## BaZn<sub>2</sub>P<sub>2</sub> (space group Pnma, #62)
r2SCAN shifted to the HSE06 gap results
long-wavelength refractive index: 3.24
electronic dielectric constant: 10.5
optical constant n at 589 nm: 3.85
long-wavelength birefringence: 0.123
optical anisotropy Δn (589 nm): 0.369
direct-transition absorption onset at α = 1 × 10⁴ cm⁻¹: 1.75 eV

## Rb<sub>2</sub>U<sub>3</sub>IrO<sub>12</sub> (space group R-3m, #166)
r2SCAN shifted to the HSE06 gap results
long-wavelength refractive index: 2.25
electronic dielectric constant: 5.07
optical constant n at 589 nm: 2.45
long-wavelength birefringence: 0.204
optical anisotropy Δn (589 nm): 0.304
direct-transition absorption onset at α = 1 × 10⁴ cm⁻¹: 1.53 eV